tetragonal Cl10 K4 O1 W2 in I4/mmm, V_{Cl}[0] (3-fold site), cell size N_atoms = 34
functional: HSE06
near-Fermi-level density of states (DOS, window half-width ≈ 0.4 eV): 0.324 states/eV per atom

In5GaP5As in Pmm2, neutral P vacancy (site 1 of 5), 24-atom cell
functional: HSE06
calculated largest gap near EF: 0.741 eV
calculated HOMO-LUMO gap: 0.000 eV

cubic radium oxide in Fm-3m
functional: HSE06
ΔEf: -2.35 eV per atom

CdZn2S3 in Cm, Ag substituting for Cd (site 2 of 2), 1 in 6
functional: DD-RSH-CAM
remark: doubtful
net spin magnetisation per cell: 1 μB

cubic Nb1 Ni1 Sn1 in F-43m, V_{Nb}[0], relative to the pure elements, supercell of 24 atoms
functional: r²SCAN
formation enthalpy: -1.19 eV

tetragonal ordered CdS0.25Se0.5Te0.25 in I-42m, (100) facet, 9.2-Å-thick slab
functional: HISS
remark: doubtful: the cell's symmetry or starting geometry may have kept it from a lower structure
CBM depth below vacuum: 3.84 eV

IrNi2 in I4/mmm, (001) surface, 10.3 Å film
functional: OFR2
E_vac − EF: 4.83 eV

HfVO4 in C2/m, (100) surface, 18.1 Å film
functional: vdW-DF-cx
ionisation energy: 4.27 eV